## perovskite phase of GdScO3, (001) film at +3% biaxial strain, space group Cc, pseudocubic axes a ≤ b
DFT-PBEsol results
remark: the same calculation in PBEsol on the r2SCAN+rVV10 structure missed its lab check
ion-clamped dielectric constant in the a direction: 4.70
relative permittivity at optical frequencies for E ∥ b: 4.70
high-frequency relative permittivity parallel to the c axis: 4.68